DFT results

According to rev-vdW-DF2, Ti(CH3)Cp adsorbed on Si-terminated TiSi(210) (axes b < c < a) has a net charge of the adsorbed species by Bader analysis of 0.19 e, an adsorbate-induced work function change, one adsorbate per 0.97 nm² of -0.71 eV and a highest harmonic vibrational frequency of the adsorbate of 3149 cm-1. According to r2SCAN+rVV10, iPrOH adsorbed on TiN(111), with a full layer of O in the places of the next N (adsorbed without dissociation, 1.08/nm²) (remark: an idealized termination; a bond of the surface opens) has a net charge of the adsorbed species by Bader partitioning of 0.12 e and an adsorption-induced work function change of -2.49 eV. At the rev-vdW-DF2 level, Ta((CH3)3CN)(N(CH3)2)2 adsorbed on Al-terminated Al3Ta(110) shows a net charge of the adsorbed species by Bader analysis of -0.86 e, an adsorbate-induced work function change, one adsorbate per 1.86 nm² of -0.71 eV and a highest harmonic vibrational frequency of the adsorbate of 3027 cm-1. At the r2SCAN+rVV10 level, CpH adsorbed on α-cristobalite SiO2(101) with 4.9 single silanols per nm² (adsorbed without dissociation, 0.61/nm²) shows a net charge of the adsorbed species by Bader partitioning of 0.04 e and an E$_{vac}$(after adsorption) − E$_{vac}$(before adsorption) of -0.13 eV. At the r2SCAN+rVV10 level, SiCl$_4$ on chlorine-terminated monoclinic HfO$_2$(-111) with terminal and bridging Cl densities of 2.3 and 6.9 per nm² (adsorbed without dissociation, 0.76/nm²) shows a net charge of the adsorbed species by Bader partitioning of 0.01 e and an E$_{vac}$(after adsorption) − E$_{vac}$(before adsorption) of -0.06 eV. According to rev-vdW-DF2, F adatom on Ru(0001) already carrying 5.9 I atoms/nm² (surface cell area 1.02 nm²) has a net charge of the adsorbed species by Bader analysis of -0.64 e, a work function change upon adsorption, ΔΦ of 0.17 eV and a highest harmonic vibrational frequency of the adsorbate of 460 cm-1. At the rev-vdW-DF2 level, Al(N(CH3)3) adsorbed on Pt(111) shows a net charge of the adsorbed species by Bader analysis of 2.08 e, an adsorbate-induced work function change, one adsorbate per 1.29 nm² of -2.13 eV and a highest harmonic vibrational frequency of the adsorbate of 3040 cm-1. According to rev-vdW-DF2, CH2CHCCH2 adsorbed on Ir(211) has a net charge of the adsorbed species by Bader analysis of -0.25 e, an adsorbate-induced work function change, one adsorbate per 1.09 nm² of -0.56 eV and a highest harmonic vibrational frequency of the adsorbate of 3113 cm-1. According to rev-vdW-DF2, CH$_2$N(C)CH$_2$ on δ-Ni$_2$Si(100), Ni-terminated, in the b < a < c axis setting has a net charge of the adsorbed species by Bader analysis of -1.72 e, an adsorbate-induced work function change, one adsorbate per 1.05 nm² of -0.53 eV and a highest harmonic vibrational frequency of the adsorbate of 3007 cm-1. According to rev-vdW-DF2, Rh(cyclo[CCHCHCHCH]) adsorbed on Al/Rh-terminated RhAl(110) has a net charge of the adsorbed species by Bader analysis of -0.95 e, an adsorbate-induced work function change, one adsorbate per 1.01 nm² of -0.73 eV and a highest harmonic vibrational frequency of the adsorbate of 3149 cm-1. At the rev-vdW-DF2 level, adsorbed MoBr$_2$ on tetragonal MoSi$_2$(112) (Si termination, 12.1 O/nm² preadsorbed) (surface cell area 1.24 nm²) (remark: the surface itself rearranges; a bond is so stretched that an adsorbate may be little more than its pieces; the layer has a lower arrangement that the search missed; may include a further rebuilding of the surface) shows a net charge of the adsorbed species by Bader analysis of -0.05 e, a work function change upon adsorption, ΔΦ of 0.01 eV and a highest harmonic vibrational frequency of the adsorbate of 267 cm-1. At the rev-vdW-DF2 level, adsorbed CCC on Si-terminated tetragonal WSi$_2$(112) (remark: the surface itself rearranges) shows a net charge of the adsorbed species by Bader analysis of -2.46 e, an adsorbate-induced work function change, one adsorbate per 1.24 nm² of -0.06 eV and a highest harmonic vibrational frequency of the adsorbate of 1891 cm-1. According to r2SCAN+rVV10, adsorbed OH on clean GaAs(110) (adsorbed without dissociation, 0.74/nm²) has a net charge of the adsorbed species by Bader partitioning of -0.65 e, an E$_{vac}$(after adsorption) − E$_{vac}$(before adsorption) of 0.27 eV and an absolute Hirshfeld spin moment of the adsorbate of 0.01 Bohr magnetons. According to rev-vdW-DF2, the SiCl$_2$N(CH$_3$)$_2$/TiSi$_2$(021) adsorption system (C49 phase, Si outermost layer, axes ordered a < c < b) has a net charge of the adsorbed species by Bader analysis of -0.64 e, an adsorbate-induced work function change, one adsorbate per 1.36 nm² of -0.36 eV and a highest harmonic vibrational frequency of the adsorbate of 3032 cm-1. At the rev-vdW-DF2 level, MoO2Cl adsorbed on Mo(110) precovered with 16.9 Si per nm² (1.12 nm² cell) shows a net charge of the adsorbed species by Bader analysis of -1.48 e, a work function change upon adsorption, ΔΦ of 0.18 eV and a highest harmonic vibrational frequency of the adsorbate of 654 cm-1. At the rev-vdW-DF2 level, Al(CH$_3$CH(CH$_2$)CH$_3$)2/Al$_3$Ti(110) (Al-terminated) (remark: some starts fell apart, so it may be short-lived) shows a net charge of the adsorbed species by Bader analysis of -0.11 e, an adsorbate-induced work function change, one adsorbate per 1.4 nm² of -0.07 eV and a highest harmonic vibrational frequency of the adsorbate of 3000 cm-1.